DFT results

CdZn₆Se₇ (R3m) by r2SCAN+D3(BJ) => hole mass (harmonic mean over directions) 0.446 m_e
MgLa2O4 (Cmce), on the lattice of MgIn2O4 by LAK => hole mass (harmonic mean over directions) 1.427 m_e
C₂As₂F₁₂N₂Te₄ (P2₁/c), under an applied pressure of 8 GPa by r2SCAN+D3(BJ) (remark: doubtful) => hole mass (harmonic mean over directions) 1.284 m_e
CsHgTlCl6 (P312) by MVS (remark: doubtful) => hole mass (harmonic mean over directions) 5.584 m_e
Cs₅AuO₂Te (P4/mmm), -0.75% uniaxial strain parallel to [001] by revTPSS (remark: doubtful) => hole mass (harmonic mean over directions) 1.843 m_e
KCdCO₃Cl (P6̄m2) by GGA-PBEsol (remark: doubtful) => hole mass (harmonic mean over directions) 5.487 m_e
Pb₃GeS₂SeTe (I4mm) by r²SCAN => hole mass (harmonic mean over directions) 0.294 m_e
CsKNaSb (P3̄m1) by GGA-PBEsol => hole mass (harmonic mean over directions) 0.792 m_e, shear modulus (Hill average) 8.78 GPa, Young's modulus (Hill average) 21.59 GPa, elastic constant C11 28.95 GPa, elastic constant C12 8.65 GPa
C₁₆H₁₁BrO (P2₁/c) by r2SCAN+D3(BJ) (remark: doubtful: the cell isn't fully relaxed) => hole mass (harmonic mean over directions) 4.588 m_e
Sc₂C₃N₆ (R3̄c), under an applied pressure of 5 GPa by GGA-PBEsol => hole mass (harmonic mean over directions) 1.307 m_e
SeS (P1), under an applied pressure of 1.5 GPa by rev-vdW-DF2 (remark: doubtful: it relaxed to a cell whose proportions differ from the given one's by over 8%) => hole mass (harmonic mean over directions) 0.340 m_e
CaTa₂Sb₂O₁₁ (Cm) by r²SCAN (remark: doubtful) => hole mass (harmonic mean over directions) 5.117 m_e
PbH₄ (I4̄3m) by r2SCAN+D3(BJ) (remark: doubtful) => hole mass (harmonic mean over directions) 0.781 m_e
RbKNaSb (P3̄m1) by r²SCAN => hole mass (harmonic mean over directions) 0.778 m_e, shear modulus (Hill average) 9.54 GPa, Young's modulus (Hill average) 23.49 GPa, elastic constant C11 31.14 GPa, elastic constant C12 9.00 GPa
LiAg₂TaSe₄ (I4̄), -4.5% uniaxial strain parallel to [100] by SG4 (remark: doubtful) => hole mass (harmonic mean over directions) 1.489 m_e
BaSnF₆ (Fm3̄m), under biaxial strain of +1.6% in the (111) plane by GGA-PBEsol (remark: doubtful) => hole mass (harmonic mean over directions) 9.184 m_e
tetragonal perovskite KNbO₃ by GGA-PBEsol (remark: doubtful) => hole mass (harmonic mean over directions) 1.469 m_e
SiP₂O₆F₂ (P3̄), under biaxial strain of -0.75% in the (0001) plane by LDA (remark: doubtful) => hole mass (harmonic mean over directions) 2.721 m_e
Si₂H₇NS (Cc), +1.5% (001) biaxial strain, out-of-plane dimension fixed by TASK (remark: doubtful) => hole mass (harmonic mean over directions) 2.056 m_e
MgNa₂SnS₄ (I4̄) by MGGAC => hole mass (harmonic mean over directions) 0.887 m_e
CuC₂N₃ (Pnma), +2% (001) biaxial strain, out-of-plane dimension fixed by r²SCAN (remark: doubtful) => hole mass (harmonic mean over directions) 1.125 m_e
YGaI₂Cl₂ (P1̄), +2% (001) biaxial strain, out-of-plane dimension fixed by rVV10 => hole mass (harmonic mean over directions) 0.748 m_e, energy relative to the unstrained cell 2.847 meV/atom, mean in-plane stress, positive in tension 0.602 GPa
C₁₂H₁₂N₂S₂ (P1̄) by LDA => hole mass (harmonic mean over directions) 1.944 m_e
RbKP6 (P4/mcc) by r²SCAN (remark: doubtful) => hole mass (harmonic mean over directions) 0.606 m_e
Ba₃Sb₂P (P6̄2m) by SCAN => hole mass (harmonic mean over directions) 0.641 m_e
C₆H₂B₂Cl₂O₄ (P1̄), under an applied pressure of 6 GPa by r2SCAN+D3(BJ)-ATM (remark: doubtful) => hole mass (harmonic mean over directions) 1.156 m_e
RbAsBr₄ (C2) by GGA-PBEsol (remark: doubtful) => hole mass (harmonic mean over directions) 3.182 m_e
Ca₄NiSe₆ (R3̄c) by r²SCAN (remark: doubtful: the gap is so narrow that the bands may be inverted) => hole mass (harmonic mean over directions) 0.399 m_e
FeN₃O₃Br (P6₃mc), under an applied pressure of 3 GPa by vdW-DF-C09 (remark: doubtful) => hole mass (harmonic mean over directions) 2.737 m_e
C₇H₈N₄Te (P2₁), under biaxial strain of -1% in the (010) plane by LAK (remark: doubtful) => hole mass (harmonic mean over directions) 7.212 m_e
RhTeBr (C2/m) by LDA => hole mass (harmonic mean over directions) 0.885 m_e
BiAs₇O₁₂ (P1) by rev-vdW-DF2 => hole mass (harmonic mean over directions) 2.328 m_e